Calculated properties

orthorhombic MoRu2Al6 (space group Fmmm, orthorhombic), +1% (001) biaxial strain / r²SCAN / electronic density of states near the Fermi level (within about 0.2 eV) 0.658 states/eV per atom / strain energy 2.617 meV atom⁻¹ / average in-plane stress (σxx + σyy)/2 (tensile > 0) 2.740 GPa
rhombohedral Zr2AuGa3 (space group R-3m, rhombohedral), +1.2% (11-20) biaxial strain / HSE06 / electronic density of states near the Fermi level (within about 0.2 eV) 0.329 states/eV per atom
cubic Ru3Ga (space group Pm-3m, cubic), with the lattice vectors of Fe3Ga / r²SCAN / electronic density of states near the Fermi level (within about 0.2 eV) 1.116 states/eV per atom / average band velocity magnitude at EF 3.444 10⁵ m/s / Hill shear modulus 98.87 GPa / aggregate Young's modulus Y (VRH) 277.2 GPa / C11 540.4 GPa / C12 436.3 GPa
rhombohedral Zr5In2N3 (space group R-3m, rhombohedral), with the lattice vectors of Ti5In2N3 / r²SCAN / electronic density of states near the Fermi level (within about 0.2 eV) 0.319 states/eV per atom
tetragonal oxygen (space group I4/mmm, tetragonal) / LDA / electronic density of states near the Fermi level (within about 0.2 eV) 0.344 states/eV per atom / average band velocity magnitude at EF 6.177 10⁵ m/s
hexagonal YAgPb (space group P6_3/mmc, hexagonal) / HSE12s+SOC / electronic density of states near the Fermi level (within about 0.2 eV) 0.294 states/eV per atom
orthorhombic TiGa2 (space group Cmmm, orthorhombic) / r²SCAN / electronic density of states near the Fermi level (within about 0.2 eV) 0.381 states/eV per atom
orthorhombic Cu2SnTe3 (space group Imm2, orthorhombic), 2 GPa / optB86b-vdW / electronic density of states near the Fermi level (within about 0.2 eV) 0.122 states/eV per atom
NaRuFeP2 (space group I-4m2) / GGA-PBEsol / electronic density of states near the Fermi level (within about 0.2 eV) 0.610 states/eV per atom
Hf2Rh (space group I4/mmm), on the lattice of Ti2Rh / optB86b-vdW / electronic density of states near the Fermi level (within about 0.2 eV) 0.542 states/eV per atom / average band velocity magnitude at EF 4.398 10⁵ m/s
tetragonal ordered Hg0.5Zn0.5O (space group I4_1/amd, tetragonal) / r²SCAN / electronic density of states near the Fermi level (within about 0.2 eV) 0.120 states/eV per atom
cubic MoMnCoZn (space group F-43m, cubic) / TM / electronic density of states near the Fermi level (within about 0.2 eV) 0.340 states/eV per atom / average band velocity magnitude at EF 1.902 10⁵ m/s
monoclinic molybdenum diphosphide (space group C2/m, monoclinic), -1.2% strain applied along the [001] axis / LDA / electronic density of states near the Fermi level (within about 0.2 eV) 0.238 states/eV per atom / strain energy 2.255 meV atom⁻¹ / stress along the uniaxial loading direction (positive for tension) -3.954 GPa
rock-salt InP (space group Fm-3m) / r2SCAN+D3(BJ) / electronic density of states near the Fermi level (within about 0.2 eV) 0.500 states/eV per atom / average band velocity magnitude at EF 7.149 10⁵ m/s
FeNiAl2 (space group P4/mmm) / MS0 / electronic density of states near the Fermi level (within about 0.2 eV) 0.358 states/eV per atom / average band velocity magnitude at EF 4.782 10⁵ m/s
rhombohedral Nb2Fe3Ni (space group R-3m, rhombohedral), up-up-down magnetic order / WC / electronic density of states near the Fermi level (within about 0.2 eV) 1.486 states/eV per atom / spin polarisation in the vicinity of the Fermi level 5.60 % / largest atomic spin magnetic moment 0.990 μB / energy relative to the FM-initialized state 86.56 meV per Fe atom